Calculated properties

r2SCAN + SOC run on Sn7TiO16 in Immm, hole-type charge carriers finished: highest power factor over relaxation time (300 K) = 5.0 ×10¹⁰ W/(m K² s), highest power factor over relaxation time (600 K) = 12 ×10¹⁰ W/(m K² s), highest power factor over relaxation time (900 K) = 17 ×10¹⁰ W/(m K² s)
HSE06 + SOC run on AgAl3As2Te2 in P-4m2, electrons finished: highest power factor over relaxation time (with a coefficient of at least 100 microvolt per K, 300 K) = 4.4 ×10¹⁰ W/(m K² s), highest power factor over relaxation time (with a coefficient of at least 100 microvolt per K, 600 K) = 12 ×10¹⁰ W/(m K² s)
HSE06 run on β-GeSe2, conduction electrons finished: highest power factor over relaxation time (300 K) = 6.9 ×10¹⁰ W/(m K² s), highest power factor over relaxation time (600 K) = 11 ×10¹⁰ W/(m K² s), highest power factor over relaxation time (900 K) = 13 ×10¹⁰ W/(m K² s)
r2SCAN + SOC run on MgSiAsP in Cc, hole-type charge carriers finished: highest power factor over relaxation time (with a coefficient of at least 100 microvolt per K, 300 K) = 28 ×10¹⁰ W/(m K² s)
r2SCAN + SOC run on PdK2CsF5 in P4/mbm, hole-type charge carriers (remark: The holes are so heavy that they may hop rather than move in bands, which the calculation assumes) finished: highest power factor over relaxation time (300 K) = 1.3 ×10¹⁰ W/(m K² s), highest power factor over relaxation time (600 K) = 1.2 ×10¹⁰ W/(m K² s), highest power factor over relaxation time (900 K) = 1.1 ×10¹⁰ W/(m K² s)
r2SCAN + SOC run on MoCa2O5 in C2, conduction electrons (remark: The electrons are so heavy that they may hop rather than move in bands, which the calculation assumes) finished: highest power factor over relaxation time (300 K) = 9.3 ×10¹⁰ W/(m K² s), highest power factor over relaxation time (600 K) = 10 ×10¹⁰ W/(m K² s), highest power factor over relaxation time (900 K) = 9.3 ×10¹⁰ W/(m K² s)
r2SCAN + SOC run on RbSmS2 in R-3m, electrons finished: highest power factor over relaxation time (300 K) = 12 ×10¹⁰ W/(m K² s), highest power factor over relaxation time (600 K) = 33 ×10¹⁰ W/(m K² s), highest power factor over relaxation time (900 K) = 58 ×10¹⁰ W/(m K² s)
HSE06 + SOC run on PtCaP in Pmc2_1, conduction electrons finished: highest power factor over relaxation time (300 K) = 5.8 ×10¹⁰ W/(m K² s), highest power factor over relaxation time (600 K) = 15 ×10¹⁰ W/(m K² s), highest power factor over relaxation time (900 K) = 28 ×10¹⁰ W/(m K² s)